DFT results

With PBEsol, we obtain for a (11-20)-oriented surface of LaAuAs (space group P3m1) (film thickness 6.6 Å) a surface energy of 1.00 J/m².